Calculated properties

r2SCAN run on Sr3PbTe4 (P4/mmm), (110) surface, 9.8 Å film finished: E_vac − E_CBM = 2.98 eV
vdW-DF2 run on Ta3WMo (010) (C2/m), d_slab = 6.8 Å finished: density of states within about 0.2 eV of the Fermi energy = 1.011 states/eV per atom
PBEsol run on Fe7NiB4 (Amm2), point defect Va_Fe^{0} (site 1 of 5), 36-atom supercell, elemental reference states finished: defect formation energy = 2.15 eV
PBEsol run on Zr4TiNbN6 (P3m1), point defect C_N (site 2 of 6), substituted fraction x = 1/24 (remark: doubtful: the cells may differ in a second way, such as a distortion that only some of them made, so their differences needn't come from the stated change) finished: density of states within about 0.4 eV of the Fermi energy = 0.360 states/eV per atom
PBEsol+DMFT run on ordered FeGa0.5Al0.5 (P4/mmm) finished: largest lasting magnetic moment of any d shell in the paramagnetic regime = 0.639 μ_B, maximum equal-time d-shell moment = 1.764 μ_B
optPBE-vdW run on SrCuZn3 (100) (Cmcm), d_slab = 12.0 Å finished: E_vac − EF = 3.66 eV
HSE06 run on Mg2Zn2S3Te (010) (Cm), d_slab = 8.0 Å finished: ionisation energy = 6.59 eV
mBEEF run on Ag3Al4 (R3), point defect Al_i^{0}, supercell of 28 atoms finished: density of states within about 0.4 eV of the Fermi energy = 0.313 states/eV per atom
HSE06 run on wurtz-stannite Ag2CdGeS4, point defect Pb_Ge, substituted fraction x = 1/4 finished: lattice constant a = 7.927 Å, b = 7.176 Å, unit-cell parameter c = 6.704 Å, average nearest-neighbor distance at the 4-coordinate dopant site = 2.493 Å, change in cell volume per atom = 2.390 %
LDA run on TaWMo2 (010) (Immm), d_slab = 6.7 Å (remark: doubtful: it includes the strain energy of another functional's geometry) finished: surface energy = 3.39 J/m2
HSE12+SOC run on TaVW4 (P4/mmm), (110) surface, 4.4 Å film finished: E_vac − EF = 4.77 eV
HSE06 run on Na3Ca3InP4 (P63mc) finished: calculated largest Eg near the Fermi energy = 1.662 eV, calculated E_gap (HOMO-LUMO) = 1.662 eV